Computed values

RbCo2Se2 [I4/mmm] / MACE-MPA-0 (machine-learned potential) / bulk modulus 32 GPa
Hf3Zn2In [P4/mmm] / DFT (PBEsol) / bulk modulus 115 GPa